Q: What does r2SCAN on HSE06 geometries give for Si on Hf's site next to interstitial H in HfZrO4 (space group Pc) (polar orthorhombic phase, Hf and Zr in alternate (001) planes, charge 0, spin 1/2, about C1 symmetry, nucleus: Hf with 7 O at 2.09 to 2.28 Å, 3.17 Å from the atom with the most spin) (remark: this charge is never the stable one)?
A: The spin-up minus spin-down electron count in the atom's Voronoi cell is 0.004 electrons.